First-principles data

formula, symmetry, theory, DOS at EF [per eV per atom]
La₃Pd₃Si, #12, r²SCAN, 0.67
LiAc₂IrO₆, #14, r²SCAN, 0.15